Simulation summary

| Crystal | Symmetry | Case | Method | Remark | Formation energy [eV] |
|---|---|---|---|---|---|
| NaO2Ti | R3m, no. 160 | neutral O-site vacancy (VO) (3-fold site), 28-atom cell, μi = μi(pure element) | r2SCAN+D3(BJ) | doubtful: it includes the strain energy of another functional's geometry | 6.33 |
| AsB6Ga | C2, no. 5 | neutral B-site vacancy (VB) (site 3 of 12), 32-atom cell, μi = μi(pure element) | SevenNet-0 (machine-learned potential) | - | 2.22 |
| NiAs-type nickel bismuthide | - | neutral Bi-on-Ni antisite defect (BiNi), supercell size: 32 atoms, chemical potential limit: Ni-rich | PBEsol | - | 2.44 |
| GeSiO4 | P21 | neutral Si interstitial, 24-atom cell, from the pure elements | PBE | doubtful: it includes the strain energy of another functional's geometry | 0.75 |
| W2MoSi6 | C222 | neutral Mo vacancy, 36-atom cell, from the pure elements | PBEsol | - | 2.82 |
| AsGaInSb | R3m, no. 160 | neutral Ga-on-Sb antisite defect (GaSb), 28-atom cell, μi = μi(pure element) | PBE | doubtful: it includes the strain energy of another functional's geometry | 1.12 |
| AlAs2In2Sb | P3m1, no. 156 | neutral Al-on-Sb antisite defect (AlSb), 24-atom cell, μi = μi(pure element) | PBEsol | doubtful | 1.05 |
| Zn4S3Se | P3m1 | neutral Zn vacancy (site 2 of 4), 32-atom cell, from the pure elements | PET-OMat-S (machine-learned potential) | - | 3.46 |
| Al3As3InN | Cm, no. 8 | neutral In-on-As antisite defect (InAs) (site 1 of 2), 32-atom cell, μi = μi(pure element) | PBEsol | - | 2.29 |
| Ba2TiO4 | I4/mmm | neutral O vacancy (next to 2 Ti), 35-atom cell, from the pure elements | MACE-MPA-0+D3(BJ) (machine-learned potential) | - | 5.33 |
| TaNbCo4 | F-43m | neutral Co-on-Nb antisite, 24-atom cell, from the pure elements | AM05 | doubtful: it includes the strain energy of another functional's geometry | 0.76 |
| Cd3SiO5 (tricadmium silicate) | P4/nmm, no. 129 | neutral Cd-site vacancy (VCd) (5-fold site), 36-atom cell, μi = μi(pure element) | r2SCAN | doubtful: it includes the strain energy of another functional's geometry | 5.77 |
| Pb2SnSe3 | P2/m | neutral Se vacancy (site 4 of 4), 24-atom cell, from the pure elements | rSCAN | doubtful: it includes the strain energy of another functional's geometry | 2.30 |
| Ge2HfO8Zr | I-4, no. 82 | neutral Ge-site vacancy (VGe) (site 1 of 2), 24-atom cell, μi = μi(pure element) | LDA | doubtful: it includes the strain energy of another functional's geometry | 11.40 |
| As2Sn2Sr | R-3m, no. 166 | neutral interstitial Sn (Sn_i), +1.6% biaxial (0001) strain, 35-atom supercell, elemental reference states | PBEsol | - | 2.66 |
| SnTe (tin telluride) | R-3m, no. 166 | neutral Sn-site vacancy (VSn), (0001) biaxial strain ε = +0.75%, 32-atom cell, Te-rich limit | LDA | - | 0.56 |
| 6H-SiC | P63mc | neutral C vacancy (site 1 of 3), 48-atom cell, C-rich | PET-OMAD-S (machine-learned potential) | - | 3.36 |
| LaPd2Sb2 | P4/nmm, no. 129 | neutral Sb-site vacancy (VSb) (4-fold site), 30-atom cell, μi = μi(pure element) | PBEsol | - | 1.40 |
| CoNi3Si8 | Pm-3m, no. 221 | neutral Si-site vacancy (VSi), 24-atom cell, μi = μi(pure element) | vdW-DF2 | doubtful: it includes the strain energy of another functional's geometry | 0.02 |
| AlBN2 | P3m1, no. 156 | neutral N-site vacancy (VN) (next to 1 B), 36-atom cell, μi = μi(pure element) | LDA | doubtful: it includes the strain energy of another functional's geometry | 5.26 |
| Ir2NiPtSi4 | Pm, no. 6 | neutral Ir-on-Pt antisite defect (IrPt), 32-atom cell, μi = μi(pure element) | PBEsol | doubtful: it includes the strain energy of another functional's geometry | 0.10 |
| GeNiPd | P4/nmm, no. 129 | neutral Ni-on-Ge antisite defect (NiGe), 24-atom cell, μi = μi(pure element) | PET-OMat-S (machine-learned potential) | - | 2.05 |
| GaAlO3 | R3c | neutral Ga vacancy, 40-atom cell, from the pure elements | PET-OMat-S (machine-learned potential) | - | 8.38 |
| Co2PtSi6 | Immm, no. 71 | neutral Co-site vacancy (VCo), 36-atom cell, μi = μi(pure element) | PET-OMat-S (machine-learned potential) | - | 2.84 |
| CrMo2N4Ta | P-6m2, no. 187 | neutral Cr-site vacancy (VCr), 32-atom cell, μi = μi(pure element) | LDA | doubtful: it includes the strain energy of another functional's geometry | 2.35 |
| Al5CuMo2 | P4/mmm, no. 123 | neutral Cu-on-Mo antisite defect (CuMo) (next to 12 Al), 32-atom cell, μi = μi(pure element) | LAK | doubtful: it includes the strain energy of another functional's geometry | 1.93 |
| marshite (copper(I) iodide) | - | neutral interstitial I (I_i), supercell size: 32 atoms, chemical potential limit: I-rich | PET-OMat-S+D3(BJ) (machine-learned potential) | - | 1.52 |
| MoSe4W | C2/m, no. 12 | neutral W-on-Se antisite defect (WSe) (site 4 of 4), 24-atom cell, μi = μi(pure element) | r2SCAN+rVV10 | - | 6.22 |
| AsIn4N3 | P-43m, no. 215 | neutral interstitial F atom (F_i), 32-atom cell, μi = μi(pure element) | revPBE | doubtful: it includes the strain energy of another functional's geometry | -1.60 |
| C2NbSi2Ti3 | Pmm2, no. 25 | neutral Si-on-Nb antisite defect (SiNb), 32-atom cell, μi = μi(pure element) | PBEsol | - | 0.31 |
| 2H-aluminum nitride | - | neutral Al-site vacancy (VAl), supercell size: 36 atoms, chemical potential limit: Al-rich | PBEsol | - | 9.63 |
| GeTiY | P4/nmm, no. 129 | neutral Y-site vacancy (VY), 24-atom cell, μi = μi(pure element) | r2SCAN | - | 3.54 |